Computed values

With rev-vdW-DF2, we obtain for Pd$_2$AlGa (P4/mmm) (superlattice with a 1 + 1 repeat) a θ$_D$ from the mean sound velocity of 257.7 K.

With PET-OMat-S (machine-learned potential), we obtain for VNi3 (Pmmn) a θ$_D$ from the mean sound velocity of 483.7 K.

With DFT-PBEsol, we obtain for Ir$_4$In$_3$Pb$_3$ (P2/m) (superlattice with a 1 + 1 repeat) a θ$_D$ from the mean sound velocity of 196.1 K.

Calculations on MnCo$_3$Al$_2$Ga$_2$ (P4mm) (superlattice with a 2 + 2 repeat) with PET-OMat-S (machine-learned potential) yield a θ$_D$ from the mean sound velocity of 462.3 K.

Calculations on BaMgPb (Pnma) with PET-OMAD-S (machine-learned potential) yield a θ$_D$ from the mean sound velocity of 184.9 K.

With MACE-MPA-0+D3(BJ) (machine-learned potential), we obtain for ThPbS$_3$ (P2$_1$/m) a θ$_D$ from the mean sound velocity of 225.0 K.

With DFT-PBEsol, we obtain for SrCaO2 (R-3m) (2 + 2 superlattice) a θ$_D$ from the mean sound velocity of 521.8 K.

With DFT-PBEsol, we obtain for CdSc$_2$O (R-3m) a θ$_D$ from the mean sound velocity of 393.2 K.

Calculations on Pd$_2$B (Pnnm) with DFT-PBEsol yield a θ$_D$ from the mean sound velocity of 324.3 K.

With GFN1-xTB (tight binding), we obtain for Si$_2$SnGe (P-4m2) (superlattice with a 2 + 2 repeat) a θ$_D$ from the mean sound velocity of 306.6 K.

Calculations on Fe$_3$CoPt$_2$ (P2/m) with PET-OMat-S (machine-learned potential) yield a θ$_D$ from the mean sound velocity of 337.6 K.

With DFT-HSE06, we obtain for OsN2 (Pnnm) a θ$_D$ from the mean sound velocity of 705.4 K.

With DFT-r2SCAN, we obtain for LaYOs$_4$ (Pmma) (superlattice with a 2 + 2 repeat) a θ$_D$ from the mean sound velocity of 153.9 K.

With PET-OMat-S (machine-learned potential), we obtain for CoNiInSb (Pmn2$_1$) a θ$_D$ from the mean sound velocity of 289.6 K.

Calculations on Ru$_2$SiGe (Fm-3m) (superlattice with a 1 + 1 repeat) with DFT (LDA) yield a θ$_D$ from the mean sound velocity of 460.2 K.

Calculations on V$_5$Pt (Cmmm) with PET-OMat-S (machine-learned potential) yield a θ$_D$ from the mean sound velocity of 403.0 K.

Calculations on LuScNi$_2$Al$_4$ (Amm2) (superlattice with a 1 + 1 repeat) with SevenNet-l3i5 (machine-learned potential) yield a θ$_D$ from the mean sound velocity of 338.7 K.

Calculations on Zr$_2$Co$_2$Pd (Immm) with PET-OMat-S (machine-learned potential) yield a θ$_D$ from the mean sound velocity of 267.3 K.

Calculations on Nb5RuSi2 (P-4m2) with DFT-PBEsol yield a θ$_D$ from the mean sound velocity of 488.8 K.

With SevenNet-l3i5 (machine-learned potential), we obtain for YTaO$_4$ (Cmc2$_1$) a θ$_D$ from the mean sound velocity of 423.5 K.

Calculations on Hf$_2$Zr$_2$C (P4/mmm) (superlattice with a 1 + 1 repeat) with PET-OMAD-S (machine-learned potential) yield a θ$_D$ from the mean sound velocity of 312.8 K.

Calculations on Ba2La2Cu2Se3S3 (Pm) (1 + 1 superlattice) with PET-MAD-S 1.6 (machine-learned potential) yield a θ$_D$ from the mean sound velocity of 239.7 K.

Calculations on Fe$_2$SiSe (Cmcm) with SevenNet-l3i5 (machine-learned potential) (remark: doubtful: it relaxed to a cell whose proportions differ from the given one's by over 8%) yield a θ$_D$ from the mean sound velocity of 355.3 K.

Calculations on Ti$_4$Ga$_2$GeC (P-3m1) (superlattice with a 1 + 1 repeat) with SevenNet-0 (machine-learned potential) yield a θ$_D$ from the mean sound velocity of 362.7 K.